bare Ru(0001), reaction HfCp(NMe2)3 → Hf(C5H5)(NMe2)2* + NMe2* (HfCp(NMe2)3 = (cyclopentadienyl)tris(dimethylamido)hafnium) at a full inhibitor layer of trimethylamine (bound by NMe3 → C3H8N* + ½ H2; 3.2 per nm²), less one molecule per cell,, 1.57 nm² cell
functional: rev-vdW-DF2//r2SCAN+rVV10
remark: not checked against measurements; the inhibitors move aside, over an unknown barrier
energy of the adsorbed products relative to the separated reactants: 1.34 eV

tetragonal CuAl2 (copper dialuminide) in I4/mcm, No. 140, (301) surface plane, outer planes as cut: Al/Al/Cu/Al at depths of 0.0/0.1/0.5/0.9 Å, axes: 6.0 × 6.0 × 4.9 Å
functional: r2SCAN+rVV10//rev-vdW-DF2
remark: not checked against measurements; in this method the crystal is unstable against its neighbouring phases
surface formation energy (at mid-range chemical potentials): 1.5 J/m^2

a single Mo adatom on one layer of pseudomorphic Pt on W(110)
functional: r2SCAN+rVV10
remark: this method missed its lab check on metal adatoms; functionals disagree on its spin; the added element's arrangement is assumed
adsorption energy relative to the free atom (negative = bound): -3.335 eV

amorphous InGaZnO4, In atom (bonded to 6 O; 2.70 Å from the defect) at interstitial H (charge +1; as a hydroxyl; nearest metals Zn at 2.2 Å, Ga at 2.4 Å, In at 2.7 Å, Ga at 2.8 Å and In at 2.9 Å)
functional: LAK on r2SCAN geometries
remark: such values missed their lab check, which had only other elements; a learned potential made the glass
¹¹⁵In nuclear quadrupole coupling constant (C_Q): 180 MHz

uncovered (110) face of molybdenum, O atom (bonded to N, and to Mo of the surface) of intact adsorbed N2O, surface concentration Γ = 0.89 nm⁻²
functional: r2SCAN ΔSCF on r2SCAN+rVV10 geometries
remark: not checked against measurements; at best metastable, as a reacted form is lower
O 1s binding energy shift relative to O bonded to N in gas-phase N2O (work function of the adsorbate-free surface added): -6.53 eV
initial-state contribution to the oxygen 1s chemical shift from oxygen bonded to nitrogen in N2O vapour, corrected by adding the adsorbate-free substrate's work function: -1.21 eV
electronic relaxation part of the work-function-corrected oxygen 1s XPS shift vs. O attached to N in N2O vapour (Φ of the adsorbate-free surface added): -5.32 eV

B2 ruthenium aluminide, Re-on-Ru substitution
functional: RPBE
remark: not checked against measurements
relaxation volume: 1.7 Å³
biaxial strain coefficient of the formation energy, (001) plane, tensile strain positive: -22 meV/%
formation energy change per unit tensile strain under [100] uniaxial stress: -7 meV/%

amorphous 3:1:1 indium-gallium-zinc oxide, Zn atom (bonded to 4 O and 1 H; to 4 O without the defect; 1.85 Å from the defect) at interstitial H (charge -1; as H on metal; nearest metals In at 1.8 Å, Zn at 1.9 Å, Ga at 2.7 Å, In at 2.9 Å and In at 3.3 Å)
functional: HSE06 on r2SCAN geometries
remark: such values missed their lab check; a learned potential made the glass; usually not the lowest form at this charge; the sign means little, as η is near 1
⁶⁷Zn quadrupolar coupling constant C_Q: 10.8 MHz

gas-phase reaction Ru(C2H5)Cp(CO) + Si(OOH)(OSiH3)3 → RuH(OOSi(OSiH3)3)(C2H5)Cp(CO), second reactant: a molecular model of a hydroperoxide; surface modeled: silica
functional: transition-state theory with Eckart tunneling on ωB97M-V//ωB97X-D3(BJ)
remark: not checked against measurements
log10 of the ratio of reaction rate to collision rate at 100 °C in the high-pressure limit: -15.1
log10 of the ratio of reaction rate to collision rate at 200 °C in the high-pressure limit: -13.6
log10 of the ratio of reaction rate to collision rate at 300 °C in the high-pressure limit: -12.5
log10 of the ratio of reaction rate to collision rate at 400 °C in the high-pressure limit: -11.8

cubic Li2AgSn in Fm-3m, No. 225, r2SCAN-relaxed structure
functional: LAK + Boltzmann transport with a constant mean free path
remark: not checked against measurements; the lattice has imaginary phonons at 295 K in one or more functionals
transverse orbital magnetoresistance Δρ/ρ at Bλ = 100 T nm (averaged over three axes): 0.64 %
transverse orbital magnetoresistance Δρ/ρ at Bλ = 1000 T nm (averaged over three axes): 28 %
orbital Δρ∥/ρ0 averaged over three axes at Bℓ = 100 T·nm: 0.31 %
orbital Δρ∥/ρ0 averaged over three axes at Bℓ = 1000 T·nm: 13 %

threefold-coordinated (sp²) amorphous BN, one NH3 molecule, at the top of the barrier for crossing a ring of 6 B and 6 N at one periodic cell's bottleneck, centred 1.88 Å from the nearest atom of the undisturbed structure, closest gas–glass contact H–N 1.82 Å
functional: r2SCAN+rVV10
remark: the glass is a bond-switching model; for the intact gas, which may also react with the glass; a lower path may be missing
sum of the net Bader charges of the molecule's atoms: 0.07 e
maximum intramolecular bond distance: 1.015 angstrom
greatest distance moved by any atom of the glass: 0.49 angstrom
ΔE_strain of the amorphous host: 1.66 eV

Si substituting for Co at the coincidence interface of B20 CoSi(001) with TiN(001), antisite defect on an Co site 1.0 Å off the interface plane, 1 antisite per 0.77 nm², 4:9 surface-cell ratio, 0° in-plane rotation, TiN under -2.4% and -2.4% strain
functional: r²SCAN
remark: not checked against measurements; an idealized interface, with no sites tried inside the TiN; the host has moments that may be an artifact; the interface was relaxed in a higher electronic state
segregation energy E_seg (zero: solute substituting in bulk CoSi, negative: bound): -1.69 eV

wurtzite Zn0.67Mg0.33O with Y on 12.5% of the cation sites and compensating vacancies on 6.25% of the cation sites, stress-free, one quasi-random Zn23Mg16Y6O48 cell, single domain
functional: GGA-PBEsol
remark: not checked against measurements
piezoelectric tensor component e33: 1.58 C/m²
piezoelectric tensor component e31: -0.58 C/m²
piezoelectric tensor component e15: -0.48 C/m²
e31,eff of a substrate-clamped thin film: -1.50 C/m²

methylated a-SiO2 (SiOCH model) with 2.8 Si-CH3 and 1.4 OH per nm², inhibitor layer of octylphosphonic acid (bound by OctPO3H2 + OH* → PC8H18O3* + H2O), in-plane cell area 1.45 nm²
functional: r2SCAN+rVV10
remark: this method missed its lab check on layers' densities and losses; another form might fill its gaps; one patch of a glass that a learned potential made; the slab may have a lower form
differential reaction energy per molecule between coverages of 0 and 0.7 nm⁻²: -0.68 eV
differential reaction energy per molecule between coverages of 0.7 and 1.4 nm⁻²: 0.21 eV

scission of surface-bound CNH into surface-bound NH and a carbon adatom on the Ni/Si termination of NiSi(111)
functional: harmonic transition-state theory on r2SCAN+rVV10//rev-vdW-DF2
remark: the same calculation in rev-vdW-DF2 missed its lab check on barriers; the surface itself rearranges
common logarithm of the rate constant of the back reaction in s⁻¹ per site, at 300 °C and unit coverages: -4.6

non-defect Ga-O bond near the interface of a-In3GaZn2O8 covered by a-Al2O3, 0.4 Å into the amorphous Al2O3 from interface 1, total charge 0, reaction: Ga-O + HF → Ga-F + H-O
functional: HISS + transition-state theory with a kT/h prefactor
remark: one path at one site in one model; an end point may not be fully relaxed; not checked against measurements
log10 of the zero-point-energy-corrected forward reaction frequency in Hz (s⁻¹) at 125 °C: 10.7
log10 of the zero-point-energy-corrected forward reaction frequency in Hz (s⁻¹) at 400 °C: 11.8
log10 of the ZPE-corrected reverse rate constant in s⁻¹ at 125 °C: 10.9
log10 of the ZPE-corrected reverse rate constant in s⁻¹ at 400 °C: 12.0

gas-phase reaction Mo(OiPr)6 + NH3 → Mo(NH2)(OiPr)5 + iPrOH
functional: r2SCAN-D4//PBE0-D3(BJ)
remark: not checked against measurements; the barrier from the reactants' complex may be much higher
enthalpy of activation at 298 K (one step, relative to separated reactants): 86.5 kJ/mol